formula	case	functional	remark	result
β-Si3N4(0001) slab with 6.0 F and 6.0 NH per nm² on its surface	C atom (in C2H5; bonded to 3 H and C) of reacted AlEt3 (split into C4H10AlF (with F from the slab, on F) and C2H5 (on Si)), surface coverage 0.67 nm⁻²	r²SCAN ΔSCF on r²SCAN+rVV10 geometries	not checked against measurements; other products may be lower	carbon 1s core-electron binding energy shift (ΔCEBE) relative to the C site bonded to 3 H and one C in gaseous Al(C2H5)3 -0.12 eV; initial-state term of the C 1s core-level shift versus C with 3 H and C neighbours in AlEt3 vapour 0.98 eV; screening contribution to the C 1s CLS with respect to C bonded to 3 H and C in AlEt3(g) -1.10 eV
Si(110), with one H on each top Si atom	C atom (in C5H3F6O2; bonded to H and 2 C) of reacted hexafluoroacetylacetone (enol) (turned into C5H3F6O2 (with H from the slab, on Si)), coverage 0.80 per nm²	HSE06 ΔSCF on r²SCAN+rVV10 geometries	not checked against measurements; other products may be lower	C 1s BE shift from C bonded to H and 2 C in Hhfac vapor -2.15 eV